DFT results

1. tetragonal VPd₂Cu (P4/mmm): DFT-PBEsol density of states within about 0.2 eV of the Fermi level 0.880 states/eV per atom, mean Fermi velocity 3.396 10⁵ m/s, shear modulus (Hill average) 81.54 GPa, Young's modulus (Hill average) 215.3 GPa, elastic constant C11 322.7 GPa, elastic constant C12 120.5 GPa
2. cubic Nb₂TaMo (Fm3̄m): optB86b-vdW density of states within about 0.2 eV of the Fermi level 1.092 states/eV per atom, mean Fermi velocity 5.852 10⁵ m/s
3. rhombohedral K₃ScCl₆ (R3̄): DFT (LDA) volume 27.6 Å³/atom
4. hexagonal Ti₄GaSnN₂ (P6̄m2): MACE-MPA-0 (machine-learned potential) lowest optical phonon at the zone centre (negative if imaginary) 77.17 cm⁻¹
5. tetragonal CdPbGe₂P₄ (I4̄): MS-B86bl volume 24.6 Å³/atom
6. rhombohedral CaYAsS (R3m): DFT-PBEsol shear modulus (Hill average) 45.53 GPa, Young's modulus (Hill average) 111.2 GPa, elastic constant C11 126.5 GPa, elastic constant C12 34.36 GPa, elastic constant C13 41.20 GPa, elastic constant C33 110.8 GPa
7. rhombohedral KClF₂ (R3̄m): DFT-PBEsol static dielectric constant 5.9
8. HfRhNiSn (F-43m): HISS theoretical band gap 0.00 eV
9. trigonal MgCdZnO₃ (P3̄m1), -3% axial strain along [0001] at fixed cross-section: r2SCAN+D4 lowest optical phonon at the zone centre (negative if imaginary) 68.16 cm⁻¹, mean electronic relative permittivity 4.347, long-wavelength refractive index (mean over directions) 2.085
10. tetragonal scheelite lutetium orthoniobate: r2SCAN+D3(BJ) (remark: doubtful) mean electron effective mass 2.30 m_e
11. rhombohedral MgLaAg₂ (R3̄m): DFT (LDA) density of states within about 0.2 eV of the Fermi level 0.736 states/eV per atom, mean Fermi velocity 4.762 10⁵ m/s
12. monoclinic BiSbTe₃ (P2/m), under 1.5 GPa: PET-OMAD-S+D3(BJ) (machine-learned potential) lowest optical phonon at the zone centre (negative if imaginary) 44.08 cm⁻¹
13. tetragonal Ba₄H₄IBr₃ (I4mm): SCAN+rVV10 hole mass (harmonic mean over directions) 0.878 m_e
14. cubic WV (Pm3̄m): vdW-DF2 formation energy -0.08 eV/atom
15. trigonal InAl₃N₂As₂ (P3m1), -0.5% (112̄0) biaxial strain: DFT-PBEsol volume 17.4 Å³/atom
16. orthorhombic AuMg₃Zn₂ (Amm2): DFT-PBEsol bulk modulus 68 GPa